We ran AK13 on In2GaAlSb4 [R3m, No. 160] and found that its electron band mass is 0.05 m_e.
We ran PET-OMAD-S (machine-learned potential) on Hf2W3 [R-3m] (on the lattice of Ti2W3) (remark: without LO-TO splitting) and found that its highest phonon wavenumber at q = 0 (without LO–TO splitting) is 210 cm⁻¹.
We ran PET-OMat-S+D3(BJ) (machine-learned potential) on In2S3 [C2/c, No. 15] and found that its ΔE relative to C2/m is 53.37 meV atom⁻¹.
We ran SevenNet-0 (machine-learned potential) on Ba2ZnAl7 [P-4m2, No. 115] and found that its lowest zone-center optical phonon frequency (negative if imaginary) is 28.78 cm⁻¹.
When Na2AuAs [Cmcm, No. 63] is calculated with WC, the computed Eg is 0.33 eV.
We ran DFT-r2SCAN on Cs2HgPbSe4 [I-4, No. 82] and found that its directionally averaged hole effective mass (harmonic mean) is 0.631 m_e.
When YAgOS [R-3m, No. 166] is calculated with r²SCAN50, the computed Eg is 4.68 eV.
When RhAl3S6 [R-3] is calculated with DD-RSH-CAM, the computed Eg^dir is 2.360 eV.